pair of neutral C and Sb atoms in vacuum, most stable electronic state found, E = 0 for the dissociated atoms / scalar-relativistic LDA (remark: not checked against measurements) / interatomic potential energy U(r) at r = 0.5 Å 656.6 eV / interatomic potential energy U(r) at r = 0.6 Å 371.1 eV / interatomic potential energy U(r) at r = 0.7 Å 217.8 eV / interatomic potential energy U(r) at r = 0.8 Å 132.9 eV / interatomic potential energy U(r) at r = 0.9 Å 83.46 eV / interatomic potential energy U(r) at r = 1 Å 52.43 eV
HfCp(NMe2)3 adsorbed on bare bixbyite In2O3(111), coverage 0.56 per nm², intact / RPBE-D3//r2SCAN+rVV10 (remark: not checked against measurements) / energy of adsorption, negative when adsorption is favorable -1.81 eV
cubic copper (Fm-3m, No. 225), Ni replacing Cu at the peak of the γ-surface path for a 1/2[1-10] displacement on (110) / PBEsol on r2SCAN geometries (remark: not checked against measurements) / segregation energy at the site closest to the fault plane (negative = bound) 0.092 eV / ΔE_seg (most favorable site near the fault, negative = segregation favored) 0.000 eV
monoclinic HfO2 (P21/c), interstitial Au, charge 0, spin 1/2, about C1 symmetry, nucleus: Au with 3 O at 2.17 to 2.35 Å and 4 Hf at 2.59 to 2.81 Å, part of the defect and with the most spin / DD-PBE0 on HSE06 geometries (remark: this charge is never the stable one) / N↑ − N↓ in the atom's Voronoi cell 0.288 electrons
B-tantala, Rh_{Ta}, dopant-favourable growth limit, (Δμ_Rh, Δμ_Ta) = (-0.72, -8.07) eV with respect to the elements / r2SCAN with HSE06 band edges (remark: not checked against measurements) / formation energy E_f of the defect with charge +3 for a Fermi level at the top of the valence band -0.36 eV / formation energy E_f of the defect with charge +2 for a Fermi level at the top of the valence band 0.13 eV / formation energy E_f of the defect with charge +1 for a Fermi level at the top of the valence band 0.83 eV / formation energy E_f of the defect with charge 0 for a Fermi level at the top of the valence band 2.14 eV / formation energy E_f of the defect with charge -1 for a Fermi level at the top of the valence band 4.00 eV / formation energy E_f of the defect with charge -2 for a Fermi level at the top of the valence band 6.16 eV
the (-111) surface of monoclinic (P21/c) ZrO2, with water at a chemical potential of -1.0 eV from a free molecule's energy at 0 K, lowest termination found / r2SCAN+rVV10 (remark: not checked against measurements) / water coverage 6.8 H2O per nm²
bare α-Al2O3(0001), C atom (in C2H6FSi; bonded to 3 H and Si; one of 2 alike) of reacted SiMe3F (split into C2H6FSi (on Al and O) and CH3 (on Al)), coverage 0.73 per nm² / PBEsol ΔSCF on r2SCAN+rVV10 geometries (remark: not checked against measurements; other products may be lower) / core-level C 1s binding-energy shift (relative to C bonded to 3 H and Si in gaseous SiMe3F) -0.62 eV
zinc blende ZnO with Ca on 25% of the cation sites, stress-free, one quasi-random Zn36Ca12O48 cell / r2SCAN+rVV10 (remark: the same calculation in HSE06 missed its lab check) / computed energy band gap (counting any defect levels) 1.80 eV
EtSH adsorbed on amorphous SiO2 with 4.1 OH per nm², molecular adsorption, coverage 0.69 nm⁻² / RPA+rSE@PBEsol//r2SCAN+rVV10 (remark: the same calculation in CCSD(T)-corrected RPA+rSE missed its lab check; one small patch, and a learned potential made the glass; the surface is metastable, as it has a lower form) / energy of adsorption, negative when adsorption is favorable -0.69 eV
O diffusion along the Σ13 (510)[001] symmetric tilt grain boundary in bcc Mo / r²SCAN (remark: this method missed its lab check) / Q = E_f + Em along [001] (E_f = 0 if no defect must form) 0.63 eV / Q = E_f + Em along [1-50] (E_f = 0 if no defect must form) 2.43 eV
gaseous CaO, name: calcium monoxide / ωB97M-V//ωB97X-D3(BJ) / energy of the optimised cation relative to the vertically ionised molecule -0.21 eV / ΔE for anion relaxation from the neutral equilibrium structure -0.07 eV
the gas-phase dissociation Lu(OH)3⁻ → Lu(OH)2⁻ + OH / ωB97M-V//ωB97X-D3(BJ) (remark: not checked against measurements) / 0 K dissociation energy 4.60 eV